First-principles data

* TaVWN3 (Amm2), +2.4% uniaxial strain along [001]: r²SCAN density of states within about 0.2 eV of the Fermi level 0.440 states/eV per atom, energy relative to the unstrained cell 10.06 meV/atom, uniaxial stress, positive in tension 13.49 GPa
* KPb2SbF2 (P-6m2), at 2 GPa: GGA-PBEsol density of states within about 0.2 eV of the Fermi level 0.124 states/eV per atom
* tetragonal Ga₂BC₂ (I4/mmm, #139): GGA-PBE density of states within about 0.2 eV of the Fermi level 0.149 states/eV per atom
* tetragonal TiScLa₂O₆ (P4/mmm, #123): GGA-PBE (remark: doubtful) density of states within about 0.2 eV of the Fermi level 0.423 states/eV per atom, spin polarisation near the Fermi level 21.10 %, largest spin moment on one atom 0.263 μB